## uncovered (1̄11) face of HfO₂ in the monoclinic phase, one impact of a neutral 25 eV Ar atom, incident 55° off normal, on a line 1.80 Å from Hf 1.2 Å below the top and 1.58 Å from O 0.4 Å below the top, slab at 0 K, depth measured down from the highest host atom, negative above it
r²SCAN molecular dynamics results
remark: one trajectory, not a mean
kinetic energy of the target slab 1.2 fs into the simulation: 0.00 eV
kinetic energy of the target slab 7.1 fs into the simulation: 0.00 eV
kinetic energy of the target slab 13 fs into the simulation: 0.00 eV
kinetic energy of the target slab 18.9 fs into the simulation: 0.00 eV
kinetic energy of the target slab 24.8 fs into the simulation: 0.01 eV
kinetic energy of the target slab 30.8 fs into the simulation: 0.05 eV

## β-Si3N4(0001) with 6.0 NH2 and 6.0 NH per nm², after 4.0 exchanges per nm² of NH2 for F, one impact of a neutral 25 eV Ar atom, incident along the normal, aimed at a point 0.1 Å from the highest Si atom, on a line that passes 0.54 Å from H 0.8 Å above the top and 0.95 Å from N at the top, slab at 0 K, depths below the host's highest atom, negative above it
r²SCAN molecular dynamics results
remark: the total energy wasn't well conserved; one trajectory, not a mean
kinetic energy of the target slab 1.2 fs into the simulation: 0.00 eV
kinetic energy of the target slab 7.1 fs into the simulation: 0.00 eV
kinetic energy of the target slab 13 fs into the simulation: 0.03 eV
kinetic energy of the target slab 19.1 fs into the simulation: 1.12 eV
kinetic energy of the target slab 26.2 fs into the simulation: 5.01 eV
kinetic energy of the target slab 34.8 fs into the simulation: 8.63 eV

## p(2×1)-O/Mo(110) with O at 0.5 ML in 3-fold hollow sites, one impact of a neutral 25 eV Kr atom, incident along the normal, on a line that passes 0.97 Å from Mo 0.1 Å below the top and 1.70 Å from Mo at the top, slab at 0 K, depths below the host's highest atom, negative above it
r²SCAN molecular dynamics results
remark: one trajectory, not a mean
kinetic energy of the target slab 255.9 fs into the simulation: 9.23 eV
kinetic energy of the target slab 339.9 fs into the simulation: 5.96 eV

## F-modified Si(100) (13.5 F nm⁻² added to the bare p(2×2) buckled-dimer reconstruction), one impact of a neutral 50 eV Ar atom, 55° from the surface normal, b = 1.98 Å from F (1.0 Å above the top) and b = 0.81 Å from F (0.9 Å above the top), T_slab = 0 K, depth below the uppermost host atom, negative above
r²SCAN molecular dynamics results
remark: one trajectory, not a mean
kinetic energy of the target slab 0.8 fs into the simulation: 0.00 eV
kinetic energy of the target slab 5 fs into the simulation: 0.00 eV
kinetic energy of the target slab 9.2 fs into the simulation: 0.00 eV
kinetic energy of the target slab 13.4 fs into the simulation: 0.05 eV
kinetic energy of the target slab 17.7 fs into the simulation: 0.22 eV
kinetic energy of the target slab 21.9 fs into the simulation: 0.31 eV

## bare Cu(111), one impact of a neutral 50 eV Ar atom, incident at 55° from the normal, on a line that passes 1.26 Å from Cu at the top and 0.38 Å from Cu at the top, slab at 0 K, depths below the host's highest atom, negative above it
r²SCAN molecular dynamics results
remark: one trajectory, not a mean
kinetic energy of the target slab 0.8 fs into the simulation: 0.00 eV
kinetic energy of the target slab 5 fs into the simulation: 0.00 eV
kinetic energy of the target slab 9.2 fs into the simulation: 0.00 eV
kinetic energy of the target slab 13.4 fs into the simulation: 0.00 eV
kinetic energy of the target slab 17.6 fs into the simulation: 0.00 eV
kinetic energy of the target slab 21.8 fs into the simulation: 0.01 eV

## pristine W(110), one impact of a neutral 50 eV Ar atom, impact at 75° to the surface normal on a slab at 0 K, incoming line at perpendicular distances of 1.83 and 1.43 Å from two uppermost W atoms, depth positive below the highest host atom and negative above
r²SCAN molecular dynamics results
remark: one trajectory, not a mean
kinetic energy of the target slab 153.4 fs into the simulation: 0.18 eV
kinetic energy of the target slab 199.2 fs into the simulation: 0.30 eV